Computed values

Within DD-PBE0 on HSE06 geometries, F on O's site next to Mg on Hf's site in monoclinic HfO2 (space group P21/c) (charge 0, spin 1/2, on the O site with 3 Hf at a mean 2.08 Å, about C1 symmetry, nucleus: O with 2 Hf at 2.00 to 2.01 Å and 1 Mg at 2.13 Å, 2.72 Å from the atom with the most spin) (remark: this charge is never the stable one) is found to have a ¹⁷O Fermi contact term of -5.84 MHz, an anisotropic ¹⁷O hyperfine coupling constant b (A∥ = a + 2b) of -6.87 MHz, an eQV_zz/h at the ¹⁷O nucleus of 1.13 MHz and a site spin magnetisation (Voronoi-cell integration) of 0.038 electrons.

Within PBEsol ΔSCF on r2SCAN+rVV10 geometries, a surface O atom (bonded to H and Si, and to Al of the adsorbate; 0.1 Å below the adsorbate-free surface's top heavy atom) beside the adsorbed product of the step O-AlEt2* → O-AlHEt* + CH2=CH2 (earlier: AlEt3 monomer binds at O-H and loses Et as C2H6) on hydroxylated α-cristobalite SiO₂(101) (single silanols, 4.9 OH/nm²) (θ = 0.61 nm⁻²) (remark: its lab check passed, but had no case like this; the product may have lower forms) is found to have an O 1s BE (vs. E_vac of the adsorbate-free surface, one-point calibration to experiment) of 539.86 eV and an EB(O 1s) − EB(substrate O 1s) of 1.91 eV.

A Ga atom (with a share of the trapped electrons; neighbours O at 1.83, 1.91 and 1.91 Å; nearest metal Ga at 2.52 Å; 1.5 Å from the defect) at an O vacancy with one H 2.8 Å away (charge -1; as H on metal; the missing O was bonded to 3 Ga; the metals nearest to the vacant site are Ga at 1.5 Å, Ga at 1.6 Å, Ga at 2.5 Å, Zn at 3.3 Å and Zn at 3.7 Å) in amorphous gallium-zinc oxide (1:2 Ga:Zn) was studied in HSE06 ΔSCF on r2SCAN geometries (remark: not checked against measurements; a learned potential made the glass; metals trap two of the electrons, and in HSE06 such forms are almost never as stable as charge +1; without the cell's charged background, about 0.2 eV higher per unit of positive charge), where its core-electron binding energy shift ΔCEBE of Ga 2p from the Ga mean in the defect-free film equals -0.34 eV.

Within PBEsol ΔSCF on r2SCAN+rVV10 geometries, a surface O atom (bonded to Al, and to Ta of the adsorbate; accepting an H bond from O; 0.3 Å below the adsorbate-free surface's top heavy atom) beside reacted Ta(NtBu)(NEt2)3 (turned into C16H41N4Ta (with H2 from the slab, on O)) on amorphous Al₂O₃ with 7.2 OH groups/nm² (θ = 0.45 nm⁻²) (remark: its lab check passed, but had no case like this; one small patch, and a learned potential made the glass; the surface is metastable, as it has a lower form; other products may be lower) is found to have an O 1s BE (vs. E_vac of the adsorbate-free surface, one-point calibration to experiment) of 534.99 eV and an EB(O 1s) − EB(substrate O 1s) of -1.06 eV.

An O atom (bonded to 1 In, 2 Ga and 1 Zn; 3.03 Å from the defect) at interstitial H (charge +1; as a hydroxyl; nearest metals Zn at 2.4 Å, Ga at 2.4 Å, In at 2.6 Å, In at 2.6 Å and In at 2.7 Å) in amorphous mixed oxide of indium, gallium and zinc in the atomic proportions 1:2:1 was studied in HSE06 on r2SCAN geometries (remark: such values missed their lab check; a learned potential made the glass), where its C_Q(¹⁷O) equals -2.84 MHz.

Si₂Cl₆* dissociation to 2 SiCl₃* on CoSi(100) (mixed Co/Si termination) with a CH₂CHCH₂ coverage of 2.6 nm⁻² (1.17 nm² surface supercell) was studied in optB88-vdW//rev-vdW-DF2 (remark: the same calculation in rev-vdW-DF2 missed its lab check on clean surfaces' barriers), where its apparent activation energy relative to the gas-phase reactant equals -0.14 eV and its ETS(covered) − ETS(clean), both relative to the gas phase equals 1.33 eV.

Within r2SCAN+rVV10, the band of the antisymmetric deformation of CH3 bonded to N (mixed with the antisymmetric deformation of CH3 bonded to C; 2 modes per cell) at the reacting site after the step N-Hf(NH2)(NEtMe)2* + NH3 → N-Hf(NH2)2(NEtMe)* + HNEtMe (earlier: Hf(NEtMe)4 binds at N-H and loses NEtMe as HNEtMe, then NH3 replaces the grafted group's NEtMe with NH2, releasing HNEtMe) on β-Si₃N₄(0001) surface terminated with 6.0 NH₂ and 6.0 NH per nm² (1.5 nm² supercell) (remark: such values missed their lab check in r2SCAN+rVV10; the product may have lower forms) is found to have a harmonic wave number of the lowest-energy mode in the band of 1467 cm⁻¹ and an ω_harm (highest mode of the band) of 1495 cm⁻¹.

Within BEEF-vdW on rev-vdW-DF2 geometries, an ordered monolayer of the thiol C11H22S (R-SH → RS* + ½ H2, R = undec-10-enyl) on adsorbate-free Ni(111) surface (5.5 × 10¹⁴ molecules/cm², 2 per cell) (remark: not checked against measurements) is found to have an energy of reaction per attached molecule starting from the unfunctionalised substrate and the gas (negative if downhill) of -1.84 eV and a surface work function prior to functionalisation of 5.28 eV.